free-standing (101) slab of tetragonal (P42/nmc) HfO2 with 5 cation layers, indexed using lattice parameters 3.6, 3.6 and 5.2 Å, applied biaxial strain of +3%, nothing adsorbed, symmetry-restricted geometry by r²SCAN+rVV10 (remark: not checked against measurements; keeps its phase only while its symmetry is held) → layer-averaged cation Bader charge (cation layer 1 from the surface, mean of top and bottom) 2.65 e, layer-averaged cation Bader charge (cation layer 2 from the surface, mean of top and bottom) 2.67 e, layer-averaged cation Bader charge (cation layer 3 from the surface, mean of top and bottom) 2.67 e
vacuum-separated Hf0.5Zr0.5O2 (111) slab containing 4 cation planes and constructed from the nonpolar orthorhombic structure (space group Pbcn), bare slab with cations ordered in alternating Hf and Zr planes, Miller indices for a 4.9 × 5.7 × 5.2 Å cell by r²SCAN+rVV10 (remark: not checked against measurements; it may have no barrier to the lower form; only metastable) → average net cation charge from Bader analysis in cation layer 1, counted from the termination with the higher vacuum level 2.62 e, average net cation charge from Bader analysis in cation layer 2, counted from the termination with the higher vacuum level 2.68 e, average net cation charge from Bader analysis in cation layer 3, counted from the termination with the higher vacuum level 2.68 e, average net cation charge from Bader analysis in cation layer 4, counted from the termination with the higher vacuum level 2.63 e
a free-standing (001) film of 5 cation layers cut from polar orthorhombic (Pca21) ZrO2, polar axis c, bare, faces named by its polarization as cut by r²SCAN+rVV10 (remark: not checked against measurements; the film left that phase as it relaxed, and what it became depends on the search) → mean cation q_Bader (cation layer 1 from the +P face) 2.60 e, mean cation q_Bader (cation layer 2 from the +P face) 2.67 e, mean cation q_Bader (cation layer 3 from the +P face) 2.67 e, mean cation q_Bader (cation layer 4 from the +P face) 2.67 e, mean cation q_Bader (cation layer 5 from the +P face) 2.57 e
free-standing brookite TiO2(010) slab with 2 cation layers, indices based on a 9.2 × 5.4 × 5.1 Å unit cell, bare surfaces by r²SCAN+rVV10 (remark: not checked against measurements; the film left that phase as it relaxed, and what it became depends on the search) → layer-averaged cation Bader charge (cation layer 1 from the surface, mean of top and bottom) 2.25 e